Simulation summary

C15 LaRu2 (Fd-3m), compare: mixture / RPBE against the same mixture relaxed again / RPBE energy relative to the mixture of competing phases: 45 meV/atom
RbO3 (P21) / DFT (r2SCAN) / magnetization M: 0.00 μB per atom
Ca24Co5ScO36 (P-3) / r²SCAN+U / crystallographic density Dx: 3.86 g/cm³ / energy above the lowest-energy combination of other phases: 49 meV/atom / density of states at the Fermi energy: 0.25 per eV per atom
Sc4InN3 (P63/mmc), (10-12) slab / r²SCAN+rVV10 / surface energy per unit area: 1.89 J/m2
Hf2Ti3Ge4 (Pnma), (010) slab / DFT (r2SCAN) / surface energy per unit area: 1.77 J/m2
HfWO4 (Cmmm), (130) slab / DFT (r2SCAN) / surface energy per unit area: 1.42 J/m2
Ca8TaMo15O32 (C2) / r²SCAN+U / K0: 111 GPa
Y2CdGe2 (P4/mbm), (201) slab / DFT (r2SCAN) / work function Φ: 3.77 eV
MnRhSi (Pnma) / DFT (r2SCAN) / K0: 156 GPa
Li2Pd2H (P4/mmm) / r²SCAN+rVV10 / magnetization M: 0.00 μB per atom
Ti3Re2Ag (P4/mmm) / DFT (r2SCAN) / magnetization M: 0.00 μB per atom
As2P2S7 (P21/c) / r²SCAN+rVV10 / crystallographic density Dx: 2.66 g/cm³ / energy above the lowest-energy combination of other phases: -7 meV/atom / cohesive energy of the solid: 3.39 eV atom⁻¹ [experiment: As2P2S7 (phase not stated): density 2.61 g/cm³]